DFT results

At the r2SCAN meta-GGA level, Mn31NbN32 (space group I4/mmm) shows a density of 6.25 g/cm^3, a cohesive energy per atom of 4.66 eV per atom and an electronic density of states at the Fermi level N(E_F) of 0.303 per eV per atom.
At the r2SCAN+rVV10 level, Zr4BN3 (space group Cmcm) shows a density of 7.01 g/cm^3, a ΔE vs. competing phases of 38 meV/atom, a cohesive energy per atom of 7.29 eV per atom and an electronic density of states at the Fermi level N(E_F) of 0.33 per eV per atom.
According to r2SCAN meta-GGA, Pd2Te (space group #62) has a density of 9.88 g/cm^3, a ΔE vs. competing phases of 66 meV/atom, a cohesive energy per atom of 3.77 eV per atom and an electronic density of states at the Fermi level N(E_F) of 0.53 per eV per atom.
At the r2SCAN meta-GGA level, Mo5CrY36O72 (space group #2) shows a density of 5.30 g/cm^3, a ΔE vs. competing phases of 15 meV/atom and a cohesive energy per atom of 6.90 eV per atom.